compound & space group & system & theory & remark & calculated energy band gap [eV] \\
\hline
LaAs2 & P21/c & (010) surface, 6.8 Å film & r2SCAN & - & 0.00 \\
hexagonal Al3 Ca3 Ir1 Si2 & P-62m, #189 & - & HISS+SOC & - & 0.00 \\
(111)-oriented cubic B1 Ir6 Zr2 surface & Fm-3m, #225 & film thickness 9.3 Å & HSEsol & - & 0.00 \\
monoclinic Au3 Co2 Fe2 Ni5 & Cm, #8 & - & PBEsol & - & 0.00 \\
Ba2CrO3F & P4/nmm & - & PBEsol & - & 0.44 \\
(11-20)-oriented trigonal Cd1 Pb2 S1 Te2 surface & P-3m1, #164 & film thickness 8.7 Å & HSEsol & - & 1.45 \\
Ca2NH & R-3m & - & HSE06 & - & 2.99 \\
Cs4PtO4 & C2/m & (010) surface, 13.2 Å film & HSE06 & doubtful & 0.35 \\
(100)-oriented tetragonal Co1 Pt8 surface & I4/mmm, #139 & film thickness 4.1 Å & HSE06 & - & 0.00 \\
(10-11)-oriented rhombohedral P2 Sb1 Sn4 surface & R-3m, #166 & film thickness 10.5 Å & optB88-vdW & - & 0.00 \\
monoclinic Al2 Mg1 S1 Se3 & Cm, #8 & - & HSE06 & - & 3.05 \\
orthorhombic N3 W1 Y1 & Cmcm, #63 & - & HSE06 & - & 2.15 \\